compound	symmetry	system	theory	remark	result
m-HfO$_{2}$	-	In$_\text{Hf}$–Li$_\text{i}$ pair, charge +1, spin 1/2, about C1 symmetry, nucleus: O with 2 Hf at 2.06 to 2.13 Å, 1 Li at 2.13 Å and 1 In at 2.15 Å, 4.95 Å from the atom with the most spin	HSE06 hybrid DFT	-	smallest-magnitude principal value of the ¹⁷O hyperfine tensor -0.23 MHz; ¹⁷O HFC principal value A$_{ii}$ (second largest in magnitude) -0.28 MHz; largest-magnitude principal value of the ¹⁷O hyperfine tensor -12.9 MHz; A$_{iso}$^core(¹⁷O) 3.48 MHz
oxidation of the Ge–Si bond in the SiGe cluster model GeH$_{2}$(SiH$_{3}$)-SiH$_{3}$ by H$_{2}$O$_{2}$ in aqueous solution	-	[etchant] = 1 mol/L, no additional explicit waters, single-step oxidation	r²SCAN-D4/SMD//B3LYP-D4	this method missed its lab check	free energy of the pre-reaction complex with respect to the isolated reactants at 25 °C 26.7 kJ/mol; Gibbs energy at 25 °C of the activated complex (forming Ge···O and Si···O, breaking Ge···Si and O···O) minus that of the isolated reactants 156.2 kJ/mol; Gibbs energy ΔG of the post-reactive complex relative to the reactants at infinite separation (25 °C) -400.1 kJ/mol
TiSi	Pnma	Rh migration by the interstitial mechanism, axes b < c < a	RPBE on r²SCAN geometries	not checked against measurements	migration energy along [010] 1.38 eV; activation energy for migration in three dimensions 1.50 eV; solution energy at the highest saddle point, relative to bulk Rh 3.81 eV
zincite (ZnO)	-	Ag$_\text{Zn}$–V$_\text{Zn}$ pair, spin state with total moment 1 μB for defect charge 0 and 0 μB for defect charge -1	HSE06 hybrid DFT	a lower electronic state was found; the carrier changes its orbital on the way; from an extrapolated curve; such barriers missed their lab check, and real ones can be far lower	height of the crossing point above the initial-state minimum in the configuration coordinate diagram, hole capture at q = -1 0.00 eV
a free-standing (111) film of 6 cation layers cut from polar orthorhombic (Pca21) ZrO2	-	polar axis c, 1×2 cell, with 2 × (OH⁻ added on the positive face and H⁺ added on the negative face), doped with 2 Al for Zr and 1 O vacancy per 92 Å² cell, dopants in the middle layers	PBEsol on r²SCAN+rVV10 geometries	not checked against measurements; sensitive to the arrangement of H; its sign can depend on which middle layer the dopants took	vacuum-level step change ΔΔE_vac (doped minus undoped, positive minus negative side of the polarisation) 0.13 eV
C dangling bond with three Si back-bonds where B replaces the C, near an Al$_{2}$O$_{3}$/4H-SiC(0001) interface	-	distance from interface 2 1.1 Å, within 4H-SiC, (000$\bar{1}$) C-face in contact with Al$_{2}$O$_{3}$	TASK	one site in one model; the same calculation in HSE06 missed its lab check	thermodynamic charge-state transition energy (+1/0) measured from the valence band top of 4H-SiC 0.02 eV; thermodynamic charge-state transition energy (0/-1) measured from the valence band top of 4H-SiC 1.50 eV; thermodynamic charge-state transition energy (-1/-2) measured from the valence band top of 4H-SiC 2.23 eV
hydrolytic cleavage of the silicon–oxygen bond of the SiO$_{2}$ model compound Si(OH)$_{2}$F-OSi(OH)$_{3}$ by H2O in an aqueous medium	-	2 additional explicit water molecules, pure water, associative mechanism	PBE0-D3(BJ)/SMD//B3LYP-D4	this method missed its lab check	free energy of the pre-reaction complex with respect to the isolated reactants at 25 °C -4.3 kJ/mol; relative Gibbs energy of TS1 (Si-O formation, 25 °C, separated reactants taken as zero) 31.2 kJ/mol; G(first intermediate, adduct) − G(separated reactants) at 25 °C 29.4 kJ/mol; Gibbs free energy of the second intermediate (adduct) relative to the separated reactants at 25 °C 54.5 kJ/mol; ΔG(separated reactants → adduct IM3) at 25 °C 48.6 kJ/mol; Gibbs free energy change at 25 °C on going from the separated reactants to transition state 4 (breaking of the Si-O bond) 50.1 kJ/mol
polar orthorhombic (Pca21) Hf0.5Zr0.5O2	-	(101) film at +2% biaxial strain, one quasi-random Hf16Zr16O64 cell, uniform polarization reversal with oxygen crossing the cation planes, through Pbcm	r2SCAN meta-GGA	the same calculation in r2SCAN+rVV10 missed its lab check; real films switch at far lower fields	intrinsic E$_{c}$ from the steepest slope of the path (forward) 18.2 MV/cm; intrinsic switching field from the maximum slope of the energy path, backward 18.1 MV/cm
Si$_{2}$Cl$_{6}$ decomposition (Si$_{2}$Cl$_{6}$* → 2 SiCl$_{3}$*) on Si-terminated tetragonal MoSi$_{2}$(112) predosed with 4.8 I per nm²	-	1.24 nm² surface supercell	RPBE//rev-vdW-DF2	the barrier may be too high, as the path starts above the reactants' lowest state; the surface itself rearranges; the layer rearranges into a higher form than its reference, and a lower one may exist	transition-state level on the energy profile, with the gas-phase reactant as zero 5.52 eV
amorphous ternary oxide containing indium and zinc in a mole ratio of 1 to 3	-	O atom (bonded to 1 In and 3 Zn; 2.63 Å from the defect) at two interstitial H from a split H2 (charge 0; as one H on metal and a hydroxyl; the metals nearest to either H are Zn at 1.6 Å, Zn at 2.3 Å, Zn at 2.4 Å, Zn at 2.4 Å and Zn at 2.6 Å)	r2SCAN meta-GGA	such values missed their lab check; a learned potential made the glass; the sign means little, as η is near 1	¹⁷O quadrupolar coupling constant C_Q -1.87 MHz; asymmetry parameter η of the electric field gradient tensor 0.98
germanium and cerium co-doped tetragonal-phase ZrO$_{2}$ (P42/nmc), at 6.25% and 6.25% of cation sites, respectively	-	zero external stress, random alloy modelled by one Zr$_{28}$Ge$_{2}$Ce$_{2}$O$_{64}$ SQS	r²SCAN+rVV10	-	effective coordination number of germanium 4.0; mean bond length of germanium atoms 1.791 Å; effective coordination number of zirconium 6.9; mean bond length of zirconium atoms 2.160 Å; effective coordination number of cerium 7.8; mean bond length of cerium atoms 2.305 Å
one H sitting in an O vacancy of amorphous In-Ga oxide having In:Ga = 2:1	-	18 potential electron traps sampled, Fermi level at the conduction band bottom	r2SCAN meta-GGA	a learned potential made the glass; not checked against measurements	sites stable in the +1 charge state, as a share of all sites 100 %